Cs₃Rb₂AuSb₂ (R3̄m)
functional: r2SCAN+D3(BJ)-ATM
calculated min. direct gap: 1.669 eV

Ga₂SeTe₂ (Cc), -0.5% equibiaxial strain in (010)
functional: r2SCAN
lowest zone-center optical phonon frequency (negative if imaginary): 42.05 cm^-1
average high-frequency dielectric constant: 8.016
static refractive index n(0) averaged over directions: 2.831

KYO₂ (P6₃/mmc)
functional: HSE06+BSE
lowest direct exciton binding energy: 0.854 eV
E_opt (first bright exciton): 5.100 eV
refractive index at 589 nm including excitonic effects: 1.946

BaCrO₃ (Pm3̄m), using the BaMoO₃ cell parameters
functional: r2SCAN
average nearest-neighbor distance: 2.187 angstrom
average Cr-site bond length (6 nearest neighbors): 2.019 angstrom

MgZn₃S₃Se (P3m1)
functional: PET-OMAD-S (machine-learned potential)
mean atomic volume: 20.8 A^3/atom

AgNCO (Cmcm), +2% equibiaxial strain in (100)
functional: rVV10
remark: without LO-TO splitting
highest Γ-point phonon frequency: 2091 cm^-1

Na₂AuH₅ (I4mm)
functional: CAM-B3LYP
calculated energy band gap: 4.59 eV

CsAgSnCl6 (P312), +2.25% shear strain between [11-20] and [1-100]
functional: HSE06
calculated min. direct gap: 3.316 eV

MgHfNi₂ (Cmmm)
functional: SOGGA
density of electronic states g(E) within roughly 0.4 eV on either side of the Fermi level: 0.626 states/eV per atom

Rb₃ClI₂ (P3̄m1)
functional: r2SCAN
lowest zone-center optical phonon frequency (negative if imaginary): 40.43 cm^-1

ZrCr2SiC4 (P3m1), on the lattice of TiCr2SiC4
functional: HSE06
remark: without LO-TO splitting
highest Γ-point phonon frequency: 798 cm^-1

Al₂SeS (Pmn2₁)
functional: r2SCAN
formation enthalpy: -0.88 eV atom⁻¹

PdNiGe₂ (Pmc2₁)
functional: PET-OMat-S (machine-learned potential)
mean atomic volume: 15.1 A^3/atom

Li2TlGaTe4 (I-4)
functional: PBEsol
remark: without LO-TO splitting
highest Γ-point phonon frequency: 343 cm^-1

HgSiSbH (P3m1)
functional: MS2
calculated energy band gap: 1.49 eV

SrFeF6 (R-3)
functional: CHGNet 0.3.0 (machine-learned potential)
remark: without LO-TO splitting
highest Γ-point phonon frequency: 458 cm^-1